SnLi2SeS2 (Cmc2_1, #36) was studied in HSE06+D3, where its formation energy equals -1.02 eV/atom.